Calculations on a substitutional Ag impurity at the Pd site (Ag_{Pd}) in ScPdP (space group P31m) (1/9 substitution) with HSE06 hybrid DFT (remark: doubtful: the average over energy may be far from the value at the Fermi level itself, and can even change the other way) yield a mean density of states in a window of roughly ±0.4 eV centred on EF of 0.145 states/eV per atom.

Calculations on Nb2AlSb3 (space group P-4m2) with OFR2 yield a mean density of states in a window of roughly ±0.4 eV centred on EF of 0.281 states/eV per atom.

With MS-B86bl, we obtain for a neutral Sr interstitial in SrScSb (space group P4/nmm) (24-atom cell) a mean density of states in a window of roughly ±0.4 eV centred on EF of 0.968 states/eV per atom.

Calculations on Al substituting for Si in Pd2Si (space group Fm-3m) (1 in 8) with HSE06 hybrid DFT yield a mean density of states in a window of roughly ±0.4 eV centred on EF of 0.361 states/eV per atom.

Calculations on a neutral Ca-on-Ni antisite in CaNi2In2 (space group I4/mmm) (25-atom cell) with HSE06 hybrid DFT yield a mean density of states in a window of roughly ±0.4 eV centred on EF of 0.460 states/eV per atom.

Calculations on Cd substituting for Ga (4-fold site) in Sc3RuCoGa4 (space group P3) (1 in 12) with HSE06 hybrid DFT yield a mean density of states in a window of roughly ±0.4 eV centred on EF of 0.405 states/eV per atom.

With r2SCAN+rVV10, we obtain for Pd substituting for Ru (site 3 of 3) in MgY6Ru5 (space group C2/m) (1 in 10) a mean density of states in a window of roughly ±0.4 eV centred on EF of 0.525 states/eV per atom.

With rev-vdW-DF2, we obtain for Na2Ba6PN (space group P-3m1) a mean density of states in a window of roughly ±0.4 eV centred on EF of 0.964 states/eV per atom.

Calculations on a substitutional Al impurity at the Ni site (Al_{Ni}) in TaNi4Cu (space group F-43m) (1/16 substitution) with HSE06 hybrid DFT yield a mean density of states in a window of roughly ±0.4 eV centred on EF of 0.460 states/eV per atom.

With GGA-PBEsol, we obtain for a neutral vacant Bi site (Va_{Bi}) in HfZrBi (space group I4mm) (periodic cell with 27 atoms) a mean density of states in a window of roughly ±0.4 eV centred on EF of 0.848 states/eV per atom.

Calculations on In substituting for Si (site 7 of 10) in SnGe3Si10 (space group R3m) (1 in 30) with BEEF-vdW yield a mean density of states in a window of roughly ±0.4 eV centred on EF of 0.109 states/eV per atom.

Calculations on a substitutional Br impurity at the Te site (Br_{Te}) (site 1 of 7) in TiMo3STe7 (space group Pm) (1/14 substitution) with DFT-LDA yield a mean density of states in a window of roughly ±0.4 eV centred on EF of 0.477 states/eV per atom.

With r2SCAN meta-GGA, we obtain for a substitutional Zn impurity at the Ga site (Zn_{Ga}) in Ta2GaC (space group R3m) (25% Zn substitution) a mean density of states in a window of roughly ±0.4 eV centred on EF of 0.291 states/eV per atom.

With HISS, we obtain for Co7Ni2Cu (space group P3m1) a mean density of states in a window of roughly ±0.4 eV centred on EF of 0.252 states/eV per atom, a spin polarisation of the electronic states near the Fermi level of -13.33 % and a largest local magnetic moment (spin contribution) of 2.204 μB.

Calculations on a neutral La vacancy in LaNi4Au (space group P-6m2) (36-atom cell) with BEEF-vdW (remark: doubtful: the average over energy may be far from the value at the Fermi level itself, and can even change the other way) yield a mean density of states in a window of roughly ±0.4 eV centred on EF of 1.067 states/eV per atom.

With BEEF-vdW, we obtain for a substitutional Zr impurity at the Hf site (Zr_{Hf}) (3-fold site) in Hf8CN4 (space group R-3m) (1/32 substitution) a mean density of states in a window of roughly ±0.4 eV centred on EF of 0.440 states/eV per atom.

Calculations on a neutral H interstitial in Fe4CoPd2Ni (space group P4/mmm) (32-atom cell) with GGA-PBEsol yield a mean density of states in a window of roughly ±0.4 eV centred on EF of 0.919 states/eV per atom, a spin polarisation of the electronic states near the Fermi level of -40.59 %, a total magnetic moment per cell of 54.04 μB and a largest local magnetic moment (spin contribution) of 2.756 μB.

Calculations on a substitutional Sn impurity at the In site (Sn_{In}) in Nb3In (space group P4/mmm) (1/8 substitution) with r2SCAN meta-GGA yield a mean density of states in a window of roughly ±0.4 eV centred on EF of 0.624 states/eV per atom.

Calculations on a substitutional Pt impurity at the Ni site (Pt_{Ni}) (next to 4 Mn and 8 Ni) in MnFe2Pd4Ni5 (space group P4/mmm) (10% Pt substitution) with r2SCAN meta-GGA yield a mean density of states in a window of roughly ±0.4 eV centred on EF of 0.586 states/eV per atom, a spin polarisation of the electronic states near the Fermi level of -46.88 %, a total magnetic moment per cell of 29.95 μB and a largest local magnetic moment (spin contribution) of 3.737 μB.

Calculations on a neutral Ag vacancy in CaLa2Ag6 (space group P6/mmm) (27-atom cell) with HISS yield a mean density of states in a window of roughly ±0.4 eV centred on EF of 0.561 states/eV per atom.

Calculations on a substitutional Li impurity at the Pd site (Li_{Pd}) (4-fold site) in CePd2Al2 (space group Cmme) (1/12 substitution) with r2SCAN meta-GGA yield a mean density of states in a window of roughly ±0.4 eV centred on EF of 0.899 states/eV per atom, a spin polarisation of the electronic states near the Fermi level of 22.70 %, a total magnetic moment per cell of 6.813 μB and a largest local magnetic moment (spin contribution) of 0.916 μB.

With GGA-PBEsol, we obtain for Ta6W5Al (space group C2/m) a mean density of states in a window of roughly ±0.4 eV centred on EF of 0.652 states/eV per atom.

Calculations on a neutral Pt-on-Co antisite defect (Pt_{Co}) in FeCoPt2 (space group Cm) (periodic cell with 36 atoms) with r2SCAN meta-GGA (remark: doubtful: this method may have relaxed the cell to another structure than the given one) yield a mean density of states in a window of roughly ±0.4 eV centred on EF of 0.585 states/eV per atom, a spin polarisation of the electronic states near the Fermi level of -50.12 %, a total magnetic moment per cell of 51.61 μB and a largest local magnetic moment (spin contribution) of 3.331 μB.

With PBEsol+SOC, we obtain for Cd substituting for Cu in Cu2GeTe3 (space group Imm2) (25% Cd) a mean density of states in a window of roughly ±0.4 eV centred on EF of 0.223 states/eV per atom.

With r2SCAN meta-GGA, we obtain for Al substituting for Ga in La3Ga4Cl (space group I4/mcm) (1 in 16) a mean density of states in a window of roughly ±0.4 eV centred on EF of 0.352 states/eV per atom.

Calculations on Ba3Al5 (space group P63/mmc) with r2SCAN+D3(BJ) yield a mean density of states in a window of roughly ±0.4 eV centred on EF of 0.424 states/eV per atom.

With rVV10, we obtain for a substitutional As impurity at the Se site (As_{Se}) (site 1 of 7) in TaMo3Se7Te (space group P1) (1/14 substitution) a mean density of states in a window of roughly ±0.4 eV centred on EF of 0.523 states/eV per atom.

With GGA-PBEsol, we obtain for Mn3VCr3Ru (space group Pmmm) (remark: doubtful) a mean density of states in a window of roughly ±0.4 eV centred on EF of 1.034 states/eV per atom, a spin polarisation of the electronic states near the Fermi level of 38.10 %, a polycrystalline shear modulus in the Voigt-Reuss-Hill approximation of 86.88 GPa, a modulus of elasticity (Hill average) of 226.3 GPa, a Γ-point frequency of the computational cell's topmost phonon branch of 326.2 1/cm and a largest local magnetic moment (spin contribution) of 2.328 μB.

With HSE06 hybrid DFT, we obtain for Y substituting for La in LaIr2Zn2B (space group P4/mmm) (1 in 4) a mean density of states in a window of roughly ±0.4 eV centred on EF of 0.229 states/eV per atom.

With GGA-PBEsol, we obtain for a substitutional O impurity at the S site (O_{S}) (3-fold site) in Bi5S8 (space group F-43m) (1/16 substitution) a mean density of states in a window of roughly ±0.4 eV centred on EF of 0.360 states/eV per atom.

With GGA-PBEsol, we obtain for a neutral vacant Cu site (Va_{Cu}) in Y2Rh3Cu (space group R-3m) (periodic cell with 24 atoms) a mean density of states in a window of roughly ±0.4 eV centred on EF of 0.823 states/eV per atom.

With DFT-LDA, we obtain for a neutral vacant Sn site (Va_{Sn}) (site 3 of 3) in Ni2InSn (space group Pmm2) (periodic cell with 24 atoms) a mean density of states in a window of roughly ±0.4 eV centred on EF of 0.568 states/eV per atom.